Simulation summary

Task: estimate the HSE06 result for potassium erbium double sulfate in #14 (remark: 4f levels left out).
Answer: calculated Eg^dir 8.03 eV

Q: What does r²SCAN give for CaIr₂GaGe in #129?
A: The electric field gradient Vzz at Ca is 0.92 ×10²¹ V/m², the EFG asymmetry parameter η at the Ca site is 0.00, the Ca quadrupolar coupling constant CQ (absolute value) is 0.907 MHz, the highest nuclear quadrupole resonance frequency of calcium is 0.194 MHz, the electric field gradient Vzz at Ga is -1.41 ×10²¹ V/m² and the EFG asymmetry parameter η at the Ga site is 0.00.

Q: What does r²SCAN+rVV10 give for AgCuScSe3 in Cmcm?
A: The reflectance at a wavelength of 450 nm is 36 %, the reflectance at a wavelength of 550 nm is 29 %, the reflectance at a wavelength of 633 nm is 23 % and the reflectance at a wavelength of 650 nm is 22 %.

Task: estimate the r²SCAN+rVV10 result for GdYBr₃ in #12.
Answer: conduction-band effective mass 1.60 mₑ

Q: What does r²SCAN give for Ag3HfF8 in Pm-3m?
A: The absorption cross section per particle volume (C_abs/V) for a small sphere immersed in water, 400 to 700 nm is 2.7 μm²/μm³ and the absorption cross section per particle volume (C_abs/V) for a small sphere immersed in water, 700 to 1350 nm is 0.47 μm²/μm³.

Task: estimate the r²SCAN result for indium in #63.
Answer: enthalpy of formation 0.01 eV atom⁻¹

Task: estimate the HSE06 result for FeAuBr₅ in #15.
Answer: calculated band gap 0.00 eV

Task: estimate the r²SCAN result for ScZrRh₆ in #194.
Answer: average Bader volume of Sc 9.3 Å3, average Bader volume of Zr 11.8 Å3 and average Bader volume of Rh 16.5 Å3

Q: What does r²SCAN+rVV10 give for CsLuCoSe3 in Cmcm?
A: The enthalpy of formation is -1.44 eV atom⁻¹.

Q: What does HSE06 give for ZnInCrS₄ in #74?
A: The calculated Eg^dir is 2.59 eV.

Q: What does r²SCAN give for CaPd(CO₃)₂ in #148?
A: The dE_g/dP is 11.6 meV/GPa, the calculated band-gap deformation potential dE_g/d ln V is -1.08 eV, the calculated slope of the minimum direct gap vs. ln(V/V0) is -1.07 eV, the logarithmic volume derivative of the magnetic moment is 0.03 and the modulus of hydrostatic compression is 92.9 GPa.

Task: estimate the r²SCAN result for CoPd in #166.
Answer: unscreened plasma energy of the conduction electrons 6.96 eV, minimum principal-axis bare plasma energy ħω_p,min 6.65 eV, localised surface plasmon Q factor (−ε1/ε2) for 633 nm light 0.55, solar absorptance αs (opaque) 29 %, fraction of daylight transmitted by a 10-nm-thick film 19 % and spectral width of the indefinite-permittivity range 0.00 eV

Task: estimate the r²SCAN result for LaZnGa₂Al in #119.
Answer: La-5d N(EF) per eV per La atom 0.48, La-4f N(EF) per eV per La atom 0.14, Zn-3d N(EF) per eV per Zn atom 0.013, Ga-4s N(EF) per eV per Ga atom 0.042, Ga-4p N(EF) per eV per Ga atom 0.21 and Al-3p N(EF) per eV per Al atom 0.13

Task: estimate the r²SCAN+rVV10 result for Y₄Bi₂SbAs in #10.
Answer: imaginary part of the interband dielectric function at 0.5 eV 5.8, imaginary part of the interband dielectric function at 0.75 eV 1.9, imaginary part of the interband dielectric function at 1 eV 10, imaginary part of the interband dielectric function at 1.25 eV 15, imaginary part of the interband dielectric function at 1.5 eV 13 and imaginary part of the interband dielectric function at 2 eV 11

Task: estimate the r²SCAN result for YAu₄Bi in #216.
Answer: wavelength of the reflectance dip 460 nm and reflectivity at the dip 53 %

Q: What does r²SCAN+rVV10 shifted to the HSE06 gap give for C₁₆H₂₀ClNO₂ in #2?
A: The n(589 nm) at 42° from c is 1.60, the index of refraction at 29° to the b-axis for a wavelength of 589 nm is 1.77 and the index of refraction at 36° to the a-axis for a wavelength of 589 nm is 1.84.

Task: estimate the r²SCAN result for Mg₃Zn₁₃ in #38.
Answer: wavelength of the reflectance dip 480 nm and reflectivity at the dip 80 %

Task: estimate the r²SCAN+rVV10 result for Ba₂Au₂SbAs in #187.
Answer: B0 57 GPa

Task: estimate the r²SCAN shifted to the HSE06 gap + spin-orbit coupling result for Na₂ZrI₆ in #148.
Answer: long-wavelength refractive index 2.17, ε∞ 4.71, n at 589 nm 2.41, Δn(λ → ∞) 0.026, birefringence (λ = 589 nm) 0.064 and direct absorption edge (α = 1 μm⁻¹) 2.46 eV

Q: What does r²SCAN give for AgZn in #141?
A: The absorption cross section per particle volume (C_abs/V) for a small sphere immersed in water, 400 to 700 nm is 15 μm²/μm³ and the absorption cross section per particle volume (C_abs/V) for a small sphere immersed in water, 700 to 1350 nm is 2.1 μm²/μm³.

Q: What does r²SCAN give for Ba₄Sn₂F in #139?
A: The absorption cross section per particle volume (C_abs/V) for a small sphere immersed in water, 400 to 700 nm is 20 μm²/μm³ and the absorption cross section per particle volume (C_abs/V) for a small sphere immersed in water, 700 to 1350 nm is 6.3 μm²/μm³.

Q: What does r²SCAN+U give for Mn3OF5 in P1?
A: The enthalpy of formation is -2.72 eV atom⁻¹.

Q: What does r²SCAN give for Ca₂LaAg₂Sn₂ in #166?
A: The Ca-3d N(EF) per eV per Ca atom is 0.42, the La-5d N(EF) per eV per La atom is 0.93, the La-4f N(EF) per eV per La atom is 0.051, the Ag-4d N(EF) per eV per Ag atom is 0.036, the Sn-5s N(EF) per eV per Sn atom is 0.007 and the Sn-5p N(EF) per eV per Sn atom is 0.11.

Q: What does r²SCAN give for Hf₃NiRu₂ in #123?
A: The intraband plasma frequency is 3.20 eV, the root mean square (RMS) electron velocity on the Fermi surface is 4.05 ×10⁵ m/s, the ρ0 × λ is 22.0 ×10⁻¹⁶ Ω m², the minimum plasma frequency is 3.08 eV, the maximum plasma energy ħω_p is 3.26 eV and the ρλ product along the best axis is 21.5 ×10⁻¹⁶ Ω m².

Q: What does r²SCAN+rVV10 give for CuInF6 in C2/m?
A: The electron effective mass along a is 6.0 mₑ.

Task: estimate the r²SCAN result for Zr₅SnSb₂ in #140.
Answer: Sb 5s orbital occupancy per atom 1.5, centroid of the occupied Sb 5s PDOS (EF = 0) -10.29 eV, Sb 5p orbital occupancy per atom 3.6 and centroid of the occupied Sb 5p PDOS (EF = 0) -3.70 eV

Task: estimate the r²SCAN+rVV10 result for Fr₃Sb₂Br₉ in #164.
Answer: electron effective mass mn* (density of states) 0.97 mₑ, effective density of states in the conduction band at 300 K 2.4e+19 per cm³, gap to the next-higher conduction band 0.17 eV, effective mass of holes 0.91 mₑ, mh* (DOS) 1.7 mₑ and Nv at 300 K 5.5e+19 per cm³

Task: estimate the r²SCAN result for lithium perrhenate in #2.
Answer: elastic stiffness C45 0.2 GPa, elastic stiffness C46 -1.1 GPa and elastic stiffness C56 -1.0 GPa

Task: estimate the r²SCAN result for TaRh₆Pt₂ in #12.
Answer: elastic stiffness C46 0.2 GPa

Task: estimate the r²SCAN + spin-orbit coupling result for Na4P2S6 in C2/m.
Answer: spin-orbit-induced spin splitting in the valence band 0.00 meV, α (VB spin splitting) 0.00 eV Å, spin splitting ΔCB 0.00 meV and CB spin-splitting coefficient α 0.00 eV Å

Q: What does r²SCAN+rVV10 give for BaCuSb in #109?
A: The electron effective mass mn* (density of states) is 0.15 mₑ, the effective density of states in the conduction band at 300 K is 1.4e+18 per cm³, the gap to the next-higher conduction band is 0.91 eV, the effective mass of holes is 0.46 mₑ, the mh* (DOS) is 3.0 mₑ and the Nv at 300 K is 1.3e+20 per cm³.

Task: estimate the r²SCAN result for Sr₂MgZn₂ in #15.
Answer: intraband plasma frequency 3.03 eV, root mean square (RMS) electron velocity on the Fermi surface 3.52 ×10⁵ m/s, ρ0 × λ 21.2 ×10⁻¹⁶ Ω m², minimum plasma frequency 2.62 eV, maximum plasma energy ħω_p 3.40 eV and ρλ product along the best axis 19.0 ×10⁻¹⁶ Ω m²